Calculated properties

Task: estimate the HSE06 on r2SCAN geometries result for an O atom (bonded to 2 In, 1 Ga and 1 Zn; 3.56 Å from the defect) at interstitial H (charge -1; as H on metal; nearest metals Ga at 1.7 Å, Ga at 1.8 Å, Ga at 2.5 Å, In at 2.8 Å and Ga at 3.2 Å) in a-InGaZnO4 obtained at a quenching rate of 270 K ps⁻¹ (remark: such values missed their lab check; a learned potential made the glass; usually not the lowest form at this charge; includes a lasting rearrangement of the glass).
Answer: C_Q(¹⁷O) -3.42 MHz